DFT results

ScInO3 (Pnma), electrons by HSE06 with spin–orbit coupling => Seebeck coefficient at 900 K (doping 1e+18 per cm³) -524 μV/K, Seebeck coefficient at 900 K (doping 1e+19 per cm³) -328 μV/K, Seebeck coefficient at 900 K (doping 1e+20 per cm³) -148 μV/K
LaTiO$_{2}$N (I2$_{1}$2$_{1}$2$_{1}$), CB electrons by HSE06 with spin–orbit coupling => Seebeck coefficient at 900 K (doping 1e+18 per cm³) -711 μV/K, Seebeck coefficient at 900 K (doping 1e+19 per cm³) -513 μV/K, Seebeck coefficient at 900 K (doping 1e+20 per cm³) -321 μV/K, Seebeck coefficient at 900 K (doping 1e+21 per cm³) -157 μV/K
Sr$_{3}$As$_{4}$ (Fdd2), CB electrons by HSE06 with spin–orbit coupling => Seebeck coefficient at 900 K (doping 1e+18 per cm³) -639 μV/K, Seebeck coefficient at 900 K (doping 1e+19 per cm³) -464 μV/K, Seebeck coefficient at 900 K (doping 1e+20 per cm³) -274 μV/K, Seebeck coefficient at 900 K (doping 1e+21 per cm³) -103 μV/K
Mg$_{2}$CdTe$_{3}$ (Cc), holes by r²SCAN with spin–orbit coupling => Seebeck coefficient at 900 K (doping 1e+18 per cm³) 677 μV/K, Seebeck coefficient at 900 K (doping 1e+19 per cm³) 479 μV/K, Seebeck coefficient at 900 K (doping 1e+20 per cm³) 284 μV/K, Seebeck coefficient at 900 K (doping 1e+21 per cm³) 111 μV/K
ordered Ba$_{0.5}$Ca$_{0.5}$ZrO$_{3}$ (Imm2), CB electrons by r²SCAN with spin–orbit coupling => Seebeck coefficient at 900 K (doping 1e+18 per cm³) -754 μV/K, Seebeck coefficient at 900 K (doping 1e+19 per cm³) -556 μV/K, Seebeck coefficient at 900 K (doping 1e+20 per cm³) -361 μV/K, Seebeck coefficient at 900 K (doping 1e+21 per cm³) -182 μV/K
ordered CdTe$_{0.2}$S$_{0.8}$ (R3m), CB electrons by r²SCAN with spin–orbit coupling (remark: The undoped crystal's own electrons and holes change the coefficient by 10 μV/K or more up to 10¹⁸ per cm³ at 300 K, up to 10¹⁹ at 600 K and up to 10¹⁹ at 900 K, and the second set's often at heavier doping and lower temperature too. Those values hang on the gap, and on giving electrons and holes the same relaxation time. r2SCAN can close a real gap. HSE06 gives these bands a gap of 0.31 eV) => Seebeck coefficient at 900 K (doping 1e+18 per cm³) -62 μV/K, Seebeck coefficient at 900 K (doping 1e+19 per cm³) -88 μV/K, Seebeck coefficient at 900 K (doping 1e+20 per cm³) -75 μV/K
tetragonal perovskite CsSrCl$_{3}$, holes by r²SCAN with spin–orbit coupling => Seebeck coefficient at 900 K (doping 1e+18 per cm³) 878 μV/K, Seebeck coefficient at 900 K (doping 1e+19 per cm³) 679 μV/K, Seebeck coefficient at 900 K (doping 1e+20 per cm³) 481 μV/K, Seebeck coefficient at 900 K (doping 1e+21 per cm³) 285 μV/K
rhombohedral BiAlO$_{3}$, CB electrons by HSE06 with spin–orbit coupling => Seebeck coefficient at 900 K (doping 1e+18 per cm³) -629 μV/K, Seebeck coefficient at 900 K (doping 1e+19 per cm³) -432 μV/K, Seebeck coefficient at 900 K (doping 1e+20 per cm³) -239 μV/K, Seebeck coefficient at 900 K (doping 1e+21 per cm³) -85 μV/K
MgP$_{2}$ (Cmce), holes by r²SCAN with spin–orbit coupling (remark: The undoped crystal's own electrons and holes change the coefficient by 10 μV/K or more up to 10¹⁸ per cm³ at 900 K, and the second set's often at heavier doping and lower temperature too. Those values hang on the gap, and on giving electrons and holes the same relaxation time. r2SCAN usually makes a gap too narrow. HSE06 gives these bands a gap of 1.31 eV) => Seebeck coefficient at 900 K (doping 1e+18 per cm³) 610 μV/K, Seebeck coefficient at 900 K (doping 1e+19 per cm³) 445 μV/K, Seebeck coefficient at 900 K (doping 1e+20 per cm³) 256 μV/K, Seebeck coefficient at 900 K (doping 1e+21 per cm³) 122 μV/K
rocksalt RbI, CB electrons by HSE06 with spin–orbit coupling => Seebeck coefficient at 900 K (doping 1e+18 per cm³) -497 μV/K, Seebeck coefficient at 900 K (doping 1e+19 per cm³) -301 μV/K, Seebeck coefficient at 900 K (doping 1e+20 per cm³) -128 μV/K
Al$_{7}$S$_{10}$ (R32), CB electrons by r²SCAN with spin–orbit coupling => Seebeck coefficient at 900 K (doping 1e+18 per cm³) -678 μV/K, Seebeck coefficient at 900 K (doping 1e+19 per cm³) -480 μV/K, Seebeck coefficient at 900 K (doping 1e+20 per cm³) -282 μV/K, Seebeck coefficient at 900 K (doping 1e+21 per cm³) -89 μV/K
Na2Zn2O3 (P21/c), holes by HSE06 with spin–orbit coupling => Seebeck coefficient at 900 K (doping 1e+18 per cm³) 741 μV/K, Seebeck coefficient at 900 K (doping 1e+19 per cm³) 543 μV/K, Seebeck coefficient at 900 K (doping 1e+20 per cm³) 348 μV/K, Seebeck coefficient at 900 K (doping 1e+21 per cm³) 174 μV/K
CaIr$_{2}$P$_{2}$ (P3$_{2}$21), holes by r²SCAN with spin–orbit coupling (remark: The undoped crystal's own electrons and holes change the coefficient by 10 μV/K or more up to 10¹⁸ per cm³ at 300 K, up to 10²⁰ at 600 K and up to 10²⁰ at 900 K, and the second set's often at heavier doping and lower temperature too. Those values, of which some even have their sign reversed, hang on the gap, and on giving electrons and holes the same relaxation time. r2SCAN usually makes a gap too narrow. HSE06 gives these bands a gap of 0.57 eV) => Seebeck coefficient at 900 K (doping 1e+18 per cm³) -60 μV/K, Seebeck coefficient at 900 K (doping 1e+19 per cm³) -41 μV/K, Seebeck coefficient at 900 K (doping 1e+20 per cm³) 124 μV/K, Seebeck coefficient at 900 K (doping 1e+21 per cm³) 162 μV/K
Ag2CdGeTe2Se2 (Fmm2), holes by r²SCAN with spin–orbit coupling (remark: The undoped crystal's own electrons and holes change the coefficient by 10 μV/K or more up to 10¹⁹ per cm³ at 300 K, up to 10²⁰ at 600 K and up to 10²⁰ at 900 K, and the second set's often at heavier doping and lower temperature too. Those values, of which some even have their sign reversed, hang on the gap, and on giving electrons and holes the same relaxation time. r2SCAN usually makes a gap too narrow. HSE06 gives these bands a gap of 0.41 eV) => Seebeck coefficient at 900 K (doping 1e+18 per cm³) -36 μV/K, Seebeck coefficient at 900 K (doping 1e+19 per cm³) 4 μV/K, Seebeck coefficient at 900 K (doping 1e+20 per cm³) 209 μV/K, Seebeck coefficient at 900 K (doping 1e+21 per cm³) 117 μV/K
CaZr4O9 (C2/m), electrons by HSE06 with spin–orbit coupling => Seebeck coefficient at 900 K (doping 1e+18 per cm³) -641 μV/K, Seebeck coefficient at 900 K (doping 1e+19 per cm³) -443 μV/K, Seebeck coefficient at 900 K (doping 1e+20 per cm³) -245 μV/K, Seebeck coefficient at 900 K (doping 1e+21 per cm³) -57 μV/K